Calculated properties

Within DFT-HSE06, Zr₃Ir₂AgAl₃ (space group P6̄2m) is found to have a density of states within about 0.2 eV of the Fermi level of 0.165 states/eV per atom.
Within AM05, CsRbH₂Se₂ (space group P1) is found to have a volume of 33 Å³ per atom.